First-principles data

| Formula | Symmetry | System | Theory | Calculated E_g^dir [eV] |
|---|---|---|---|---|
| InAlCdTe₄ | #82 | at 2 GPa | r²SCAN | 1.468 |